Simulation summary

According to SevenNet-0 (machine-learned potential), Ba3Ca3InBiO2 (P-4m2, no. 115) has a lowest optical phonon at the zone centre (negative if imaginary) of -45.52 cm⁻¹. At the DFT (PBEsol) level, VNiSi (F-43m) (on the lattice of TaNiSi) shows a lowest optical phonon at the zone centre (negative if imaginary) of 224.7 cm⁻¹. At the MACE-MPA-0 (machine-learned potential) level, ordered InSb0.2As0.8 (R3m, no. 160) shows a lowest optical phonon at the zone centre (negative if imaginary) of 26.56 cm⁻¹. At the GFN1-xTB (tight binding) level, SnSi3 (P-4m2) (on the lattice of GeSi3) shows a lowest optical phonon at the zone centre (negative if imaginary) of 28.87 cm⁻¹. According to DFT-LDA, MnCl2 (R-3m, no. 166) (using the NiCl2 cell parameters) has a lowest optical phonon at the zone centre (negative if imaginary) of 165.8 cm⁻¹. At the DFT (PBEsol) level, LiCuO2 (C2/m) (at 5 GPa) shows a lowest optical phonon at the zone centre (negative if imaginary) of 189.1 cm⁻¹. At the PET-OMat-S (machine-learned potential) level, cubic perovskite BaTiO3 (-2% (001) biaxial strain) shows a lowest optical phonon at the zone centre (negative if imaginary) of -281.6 cm⁻¹. According to DFT (PBE), ScSbO4 (Cmmm, no. 65) (+3.6% shear deformation between [001] and [010]) has a lowest optical phonon at the zone centre (negative if imaginary) of 118.8 cm⁻¹ and a mean electronic relative permittivity of 4.580. According to DFT (PBE), cubic Laves phase CaPd2 (under 12 GPa pressure) has a lowest optical phonon at the zone centre (negative if imaginary) of 64.19 cm⁻¹. According to DFT (PBE), Li2VNbO6 (R3, no. 146) has a lowest optical phonon at the zone centre (negative if imaginary) of 150.0 cm⁻¹. According to optB88-vdW, a sheet of InOCl (+2.4% biaxial strain in its plane) has a lowest optical phonon at the zone centre (negative if imaginary) of 62.54 cm⁻¹. At the DFT (PBEsol) level, MoSi2-type Cr2Al (uniaxial strain ε = +1% along [110]) shows a lowest optical phonon at the zone centre (negative if imaginary) of 211.8 cm⁻¹.